| crystal | system | functional | remark | interlayer relaxation between cation layers 1 and 2 relative to the bulk (numbered from the positive polar surface) [%] | interlayer relaxation between cation layers 2 and 3 relative to the bulk (numbered from the positive polar surface) [%] | interlayer relaxation between cation layers 3 and 4 relative to the bulk (numbered from the positive polar surface) [%] | interlayer relaxation between cation layers 4 and 5 relative to the bulk (numbered from the positive polar surface) [%] |
|---|---|---|---|---|---|---|---|
| a free-standing (111) film of 5 cation layers cut from polar orthorhombic (Pca21) ZrO2 | polar axis c, with 2 × (O replaced by 2 F) on each face per 46 Å² cell | r2SCAN+rVV10 | not checked against measurements; it may have no barrier to the lower form; only metastable | 2.2 | 1.2 | 1.0 | 1.3 |